Calculated properties

Sb impurity at the bcc-Mo Σ13(510)[001] STGB, substituting on the most compressed Mo site, one solute atom per 0.76 nm²
functional: r²SCAN
remark: this method missed its lab check
segregation energy relative to a substitutional site in bulk Mo (negative = favorable segregation): -0.19 eV

gas-phase NbCl5⁺ production via e⁻ + NbCl5(AsH3) → NbCl5⁺ + AsH3 + 2e⁻
functional: CCSD(T)//ωB97X-D3(BJ)
remark: not checked against measurements
thermodynamic threshold energy at 0 K: 10.65 eV

Sc-substituted m-phase ZrO2 (P21/c) with a Sc cation fraction of 12.5% and a compensating O-vacancy fraction of 3.12%, clamped to the polar phase's (001) plane at 0% biaxial strain, in its own lowest orientation, one quasi-random Zr28Sc4O62 cell
functional: LDA
remark: not checked against measurements
mean static dielectric constant at fixed strain: 18.4
ε_⊥ at constant strain (long axis ∥ film normal, twofold axis in the film plane): 16.1
one third of the trace of the optical dielectric tensor: 5.18
ε_min^S (static, smallest principal value): 15.8
second-largest principal static permittivity at constant strain: 19.3
largest principal static dielectric constant at fixed strain: 20.0

alpha-Al2O3 (R-3c), Si on Al's site next to Y on Al's site, charge 0, spin 1/2, about C3 symmetry, nucleus: O with 2 Al at 1.77 to 1.79 Å and 1 Y at 2.17 Å, 2.35 Å from the atom with the most spin, mean of 3 alike
functional: HSE06
remark: this charge is never the stable one
p-projected spin magnetization within the atom's PAW sphere: 0.073 electrons